Computed values

RPBE//rev-vdW-DF2 predicts that AlF3 on Mo(321) (remark: the same calculation in rev-vdW-DF2 missed its lab check on binding energies) has a ΔG_ads (harmonic approximation, 200 °C, 10 Pa) of -0.72 eV, a ΔG_ads (harmonic approximation, 300 °C, 10 Pa) of -0.47 eV and a ΔG_ads (harmonic approximation, 400 °C, 10 Pa) of -0.23 eV.
rev-vdW-DF2 predicts that H2 on Ru(0001) (remark: this method missed its lab check on binding energies) has a ΔG_ads (harmonic approximation, 200 °C, 10 Pa) of 0.40 eV, a ΔG_ads (harmonic approximation, 300 °C, 10 Pa) of 0.59 eV and a ΔG_ads (harmonic approximation, 400 °C, 10 Pa) of 0.78 eV.
optB88-vdW//rev-vdW-DF2 gives CH3 on Ir(111) (remark: the same calculation in rev-vdW-DF2 missed its lab check on binding energies) a ΔG_ads (harmonic approximation, 200 °C, 10 Pa) of -1.00 eV, a ΔG_ads (harmonic approximation, 300 °C, 10 Pa) of -0.78 eV and a ΔG_ads (harmonic approximation, 400 °C, 10 Pa) of -0.55 eV.
RPBE//rev-vdW-DF2 predicts that SiHBr3 adsorbed on Mo/Si-terminated tetragonal MoSi2(110) (remark: the same calculation in rev-vdW-DF2 missed its lab check on binding energies) has a ΔG_ads (harmonic approximation, 200 °C, 10 Pa) of 0.39 eV, a ΔG_ads (harmonic approximation, 300 °C, 10 Pa) of 0.65 eV and a ΔG_ads (harmonic approximation, 400 °C, 10 Pa) of 0.91 eV.
RPBE//rev-vdW-DF2 gives SiCl2 adsorbed on the (131) surface of C54-phase TiSi2 with mixed Si/Ti termination (lattice parameters a < b < c) (remark: the same calculation in rev-vdW-DF2 missed its lab check on binding energies; some starts fell apart, so it may be short-lived) a ΔG_ads (harmonic approximation, 200 °C, 10 Pa) of -1.19 eV, a ΔG_ads (harmonic approximation, 300 °C, 10 Pa) of -0.93 eV and a ΔG_ads (harmonic approximation, 400 °C, 10 Pa) of -0.67 eV.